First-principles data

| formula | space group | theory | remark | static dielectric constant κ |
|---|---|---|---|---|
| CdHgS3Zn | Cc | PBEsol | doubtful | 12.1 |
| BiCd2O6Sb | R3 | PBEsol | - | 20.6 |
| C6Si5Sn | R3 | PBEsol | - | 11.3 |
| Mg2NaP2Rb | P4mm | PBEsol | doubtful | 14.1 |
| GaInP2 | Cm | PBEsol | doubtful | 13.7 |
| Cu2MgS2SeSiTe | Cm | PBEsol | doubtful | 11.0 |
| RbS2Te | P1 | r2SCAN | - | 20.9 |
| Na2LiCoH6 | Fm-3m | PBEsol | - | 10.9 |
| Ba3RaF8 | Pm-3m | PBEsol | - | 8.5 |
| CaBiSbO4 | Cm | PBEsol | - | 30.6 |
| As2AuCs5 | R-3m | PBEsol | doubtful | 17.2 |
| rock-salt strontium polonide | - | r2SCAN+D3(BJ)-ATM | - | 11.1 |